Computed values

| Compound | Space group | Case | Theory | Theoretical energy band gap [eV] |
|---|---|---|---|---|
| C6H8N2O2 | #14 | at a pressure of 2 GPa | r2SCAN+D3(BJ) | 2.3 |
| Sc6FeAl2 | P-62m | - | DFT-r2SCAN | 0.0 |